Computed values

- ScCrPt₆ in P4/mmm: r²SCAN DOS at the Fermi level 1.06 per eV per atom
- Au₃GaSb in P2₁/m: r²SCAN computed fundamental gap including spin–orbit effects 0.00 eV
- Y2CSe in P63/mmc: r2SCAN shifted to the HSE06 gap computed blueshift of the absorption onset from the bandgap 0.50 eV, photon energy hν at the 10 per micron onset of direct absorption 1.32 eV, absorption coefficient at 589 nm from direct transitions 19 per μm, ideal solar conversion efficiency of a 0.5 micron thick PV cell without phonon-assisted absorption 10.7 %
- Y₆BiSb₃Te₂ in C2/m: r2SCAN+rVV10 elastic modulus c46 -9.9 GPa
- Mn₄GaSe₈ in F-43m: HSE06 computed energy gap for one spin direction 1.09 eV
- NaCuBr4 in P21/c: HSE06 computed VBM–CBM gap 0.94 eV
- FeSn(BO3)2 in P-1: r2SCAN+U magnitude of the spin contribution to the iron magnetic moment in the presence of SOC 3.52 Bohr magnetons
- Sr2CoTaO6 in C2/m: r2SCAN+U shortest Co–O distance 1.92 Å, shortest Ta–O distance 1.97 Å, shortest Sr–O distance 2.73 Å
- La₂ScP₃ in P-3m1: r²SCAN ε″ (interband, 3 eV) 9.8, ε″ (interband, 5 eV) 8.8
- Ba2HOBr in P3m1: r2SCAN+rVV10 hole effective mass in the ab plane 5.3 m0, hole effective mass along the c axis 17 m0
- Y₃Si₂ in P4/mbm: r²SCAN avg. Im ε_inter for λ from 800 to 2500 nm 22
- Na₂CuP₄O₁₂ in C2/c: r²SCAN magnetization 0.048 T